First-principles data

A Mg atom (in C5H5Mg; bonded to 5 C, and to 4 Cu of the surface) of reacted MgCp2 (split into C5H5Mg (on Cu) and C5H5 (on Cu)) on bare Cu(100) slab (coverage = 0.99/nm2) was studied in PBEsol ΔSCF on r2SCAN+rVV10 geometries (remark: not checked against measurements; other products may be lower), where its core-level Mg 2p3/2 binding-energy shift (relative to Mg bonded to 10 C in gaseous MgCp2, after adding the adsorbate-free surface's work function) equals -2.06 eV. A Mg atom (bonded to 7 C, and to As of the surface) of intact adsorbed MgCp2 on bare (110) face of GaAs (coverage = 0.74/nm2) was studied in HSE06 ΔSCF on r2SCAN+rVV10 geometries (remark: not checked against measurements; partly dissociated, with a bond stretched by over 18%), where its core-level Mg 2p3/2 binding-energy shift (relative to Mg bonded to 10 C in gaseous MgCp2) equals -1.02 eV. Within r2SCAN ΔSCF on r2SCAN+rVV10 geometries, a surface Mg atom (bonded to 5 O, and to Cl of the adsorbate; 0.1 Å above the adsorbate-free surface's top heavy atom; one of 2 alike) beside the adsorbed product of the step Si2Cl6 → SiCl3* + SiCl3* (SiCl3 = trichlorosilyl) on bare (100) face of MgO (coverage = 0.71/nm2) (remark: its lab check passed, but had no case like this; the product may have lower forms) is found to have a core-level Mg 2p3/2 binding-energy shift (relative to the substrate's own line) of 0.55 eV, an initial-state part of the Mg 2p3/2 shift (relative to the substrate's own line) of 0.42 eV and a final-state (screening) part of the Mg 2p3/2 shift (relative to the substrate's own line) of 0.13 eV.